formula & symmetry & functional & result \\
\hline
La$_2$Pt$_4$GeSb$_3$ & P$\bar{4}$m2 & r2SCAN & volume-normalised absorption cross-section of a small spherical particle in water over 400–700 nm 16 μm²/μm³; volume-normalised absorption cross-section of a small spherical particle in water over 700–1350 nm 7.3 μm²/μm³ \\
Cr$_4$Al$_3$ & I4/mmm & r2SCAN & real part of the dielectric function at 633 nm 15; imaginary permittivity ε″ at 633 nm 27 \\
C$_7$H$_9$NOS & P2$_1$/c & r2SCAN + SOC & r2SCAN band gap with spin-orbit coupling 3.77 eV \\
RaSrInSbO$_6$ & F$\bar{4}$3m & r2SCAN & V$_{zz}$ at the Ra nucleus 0.00 ×10²¹ V/m²; V$_{zz}$ at the Sr nucleus 0.00 ×10²¹ V/m²; V$_{zz}$ at the In nucleus 0.00 ×10²¹ V/m²; V$_{zz}$ at the Sb nucleus 0.00 ×10²¹ V/m²; V$_{zz}$ at the O nucleus 10.7 ×10²¹ V/m²; η$_Q$(O) 0.23 \\
GdTlPo$_2$ & R$\bar{3}$m & r2SCAN+rVV10 & avg. Bader charge (Gd) 1.67 e; avg. Bader charge (Tl) 0.43 e; avg. Bader charge (Po) -1.05 e \\
Sc$_3$Pt$_2$CuIn$_3$ & P$\bar{6}$2m & r2SCAN & B$_0$ 114 GPa \\
CaY$_3$ & P$\bar{6}$m2 & r2SCAN & E$_{form}$ 0.04 eV/atom \\
SrCo2Zn9 & I41/amd & r2SCAN & volume 15.4 Å^3/atom \\
BaIrZn$_2$In & P4/mmm & r2SCAN & G 29.4 GPa; Young's modulus (Y) 78.0 GPa; Poisson's coefficient ν 0.32; theoretical density 7.69 g/cm³; B 73.8 GPa; universal anisotropic index 10 \\
SrGa$_3$CmO$_7$ & Cmm2 & r2SCAN & electron occupation of the 4s subshell per gallium atom 0.5; occupied Ga 4s band centre relative to the VBM -5.44 eV; electron occupation of the 4p subshell per gallium atom 0.8; occupied Ga 4p band centre relative to the VBM -3.28 eV; occupation number n_6d per Cm atom 1.1; centre of the filled Cm 6d band with respect to the valence band maximum -2.63 eV \\
Ca2LaFe3O8 & Pmc21 & r2SCAN+U & La quadrupolar coupling constant C$_Q$ (absolute value) 49.3 MHz; highest-frequency La NQR line 10.6 MHz \\
CaMnO$_3$ & P6$_3$22 & r2SCAN+U & conduction-band effective mass parallel to the ab plane 14 m0; m$_e$*[001] 3.0 m0 \\
SrCoSi$_2$ & R$\bar{3}$m & r2SCAN & total magnetic moment per atom 0.22 Bohr magnetons per atom \\
TaCrGe & P$\bar{6}$2m & r2SCAN & Cr–Ge nearest-neighbor distance 2.46 Å; Ta–Ge nearest-neighbor distance 2.70 Å \\
CaSbF$_5$ & Cc & r2SCAN & volume 16.6 Å^3/atom \\
BaAg$_2$HfF$_8$ & P2/m & r2SCAN & m$_e$* (DOS) 0.59 m0; effective conduction band density of states (300 K) 1.2e+19 cm^-3; splitting between the lowest and second-lowest conduction bands 2.02 eV; m$_h$ 7.7 m0; valence band DOS mass 14 m0; 300 K effective density of valence-band states N$_V$ 1.3e+21 cm^-3 \\